First-principles data

- α-cristobalite SiO2(101) with 4.9 single silanols per nm², reaction O-GaEt2* + NH2 → O-GaEt(CH2CH2)* + NH3 (hydrogen abstraction by a radical; following O-H* + GaEt3 → O-GaEt2* + C2H6; the grafted Ga is bonded to one O and one OH of the surface), 1.63 nm² cell: rev-vdW-DF2//r²SCAN+rVV10 (remark: not checked against measurements; depends by tenths of an eV on whether the radical is hydrogen-bonded; depends on whether the radical takes a hydrogen bond) activation barrier (from the adsorbed state) -0.02 eV, transition-state energy (relative to the separated reactants) -0.55 eV, reverse barrier (from the adsorbed products) 0.73 eV, overall barrier (largest rise from any state to a later one, desorption included) 0.67 eV